Crystal & Symmetry & System & Theory & Remark & Result & observed \\
\hline
Ta3W2Mo3 & Immm & [010] axis strained uniaxially by +2.4% & PBEsol & - & average DOS within approximately ±0.2 eV of the Fermi level 0.469 states/eV per atom; total energy per atom referenced to zero strain 8.211 meV atom⁻¹; σ_uniaxial (tensile > 0) 6.654 GPa & - \\
Fe2CdSi & P4/mmm & - & r2SCAN & doubtful: it relaxed to a cell whose proportions differ from the given one's by over 8% & average DOS within approximately ±0.2 eV of the Fermi level 0.697 states/eV per atom; average Fermi velocity 3.379 10⁵ m/s; spin polarization around the Fermi energy -49.37 %; modulus of rigidity (Hill average) 45.96 GPa; modulus of elasticity (Hill average) 122.5 GPa; elastic stiffness c11 216.8 GPa & - \\
UAsTe & P4/nmm & biaxially strained by +3% in the (001) plane & LDA & - & average DOS within approximately ±0.2 eV of the Fermi level 2.961 states/eV per atom; spin polarization around the Fermi energy 87.12 %; highest spin moment of any atom 1.957 Bohr magnetons & unstrained UAsTe (I4/mmm): ordered moment 1.29 μB (for U, neutron diffraction) \\
MoRh2 & I4/mmm & - & PBEsol & - & average DOS within approximately ±0.2 eV of the Fermi level 0.816 states/eV per atom; average Fermi velocity 5.309 10⁵ m/s; modulus of rigidity (Hill average) 139.3 GPa; modulus of elasticity (Hill average) 358.8 GPa; elastic stiffness c11 507.4 GPa; elastic stiffness c12 120.8 GPa & - \\